First-principles data

Hf2ZrMoPb2 in C2/m, neutral Zr antisite on the Pb site, supercell size: 36 atoms / r2SCAN / density of states within about 0.4 eV of the Fermi level: 0.649 states/eV per atom
yttrium hexaboride (YB6) in Pm-3m, neutral interstitial B, supercell size: 28 atoms / optB88-vdW / density of states within about 0.4 eV of the Fermi level: 0.102 states/eV per atom
rock-salt yttrium arsenide in Fm-3m / PBEsol / density of states within about 0.4 eV of the Fermi level: 0.120 states/eV per atom
ordered HfZr0.5Ti0.5NbN3 in C2 / SCAN / density of states within about 0.4 eV of the Fermi level: 0.341 states/eV per atom